DFT results

a-In–Ga–Zn–O with cation ratio In:Ga:Zn = 1:3:2, O atom (bonded to 1 In and 2 Ga; to 2 Ga and 1 Zn without the defect; 2.91 Å from the defect) at an O vacancy holding one H (charge +1; as H on metal; the missing O was bonded to 2 Ga and 1 Zn; nearest metals Ga at 2.0 Å, Ga at 2.0 Å, Zn at 2.9 Å, Ga at 3.2 Å and Ga at 3.3 Å) | HSE06 on r2SCAN geometries (remark: such values missed their lab check; a learned potential made the glass) | ¹⁷O QCC (C_Q): 5.52 MHz
amorphous InZnO_x (In/Zn = 2/1), O atom (bonded to 3 In and 1 Zn; 3.28 Å from the defect) at interstitial H (charge +1; as a hydroxyl; nearest metals Zn at 2.4 Å, In at 2.7 Å, In at 2.7 Å, Zn at 2.8 Å and In at 2.9 Å) | HSE06 on r2SCAN geometries (remark: such values missed their lab check; a learned potential made the glass; includes a lasting rearrangement of the glass) | ¹⁷O QCC (C_Q): 2.72 MHz
amorphous In-Ga oxide (In:Ga = 3:1), O atom (bonded to 4 In; 3.20 Å from the defect) at interstitial H (charge -1; as H on metal; nearest metals In at 1.8 Å, In at 1.9 Å, Ga at 2.8 Å, Ga at 3.2 Å and In at 3.5 Å) | HSE06 on r2SCAN geometries (remark: such values missed their lab check; a learned potential made the glass; usually not the lowest form at this charge) | ¹⁷O QCC (C_Q): 3.52 MHz
amorphous GaZnO_x (Ga/Zn = 1/2), O atom (bonded to 4 Zn; 3.37 Å from the defect) at an O vacancy holding one H (charge -1; as H on metal; the missing O was bonded to 4 Zn; nearest metals Zn at 1.6 Å, Zn at 1.8 Å, Zn at 1.9 Å, Zn at 2.1 Å and Zn at 2.9 Å) | r2SCAN meta-GGA (remark: such values missed their lab check; a learned potential made the glass; it may ionize in a larger cell; metals trap two of the electrons, and in HSE06 such forms are almost never as stable as charge +1) | ¹⁷O QCC (C_Q): -2.57 MHz | EFG tensor asymmetry: 0.07